First-principles data

Compound; Case; Functional; Remark; Result
(101) surface of α-cristobalite SiO2 with 4.9 Q³ silanols/nm²; band of the O-H stretch of hydrogen-bonded OH bonded to Hf and Si (one mode per cell) at the reacting site before the step O-HfBr3* + H2O → O-HfBr2(OH)* + HBr (earlier: HfBr4 binds at O-H and loses Br as HBr), in-plane cell area of 1.6 nm²; r2SCAN+rVV10; such values missed their lab check in r2SCAN+rVV10; "harmonic wavenumber 3511 cm-1; harmonic wavenumber with D in place of H 2557 cm-1"
bare Mo(110); band of the O-C stretch of CH3 bonded to O (one mode per cell) at the reacting site before the step OMe* + H* → MeOH (earlier: MeOH dissociates at a bond to H), 1.1 nm² cell; rev-vdW-DF2; such values missed their lab check in r2SCAN+rVV10; harmonic wavenumber 977 cm-1
Ru(0001) with no preadsorbed species; "band of the skeletal bend at C bonded to O and Ru (mixed with the skeletal bend at Ru bonded to C and 9 Ru; 4 modes per cell) at the reacting site after the step W(CO)5* → W(CO)4* + CO* (earlier: W(CO)6 dissociates at its bond to CO), in-plane cell area of 1.0 nm²"; r2SCAN+rVV10; "such values missed their lab check in r2SCAN+rVV10; the product may have lower forms"; harmonic wavenumber (intensity-weighted mean) 429 cm-1
2×1-reconstructed (100) face of silicon with each row consisting of identically oriented OH–Si–Si–H dimers; "band of the symmetric Si-O stretch of O bonded to two Si (mixed with the symmetric Si-C stretch of CH3 bonded to Si; one mode per cell) at the reacting site after the step O-H* + SiMe3(NMe2) → O-SiMe3* + HNMe2, in-plane cell area of 1.2 nm²"; rev-vdW-DF2; the product may have lower forms; harmonic wavenumber 535 cm-1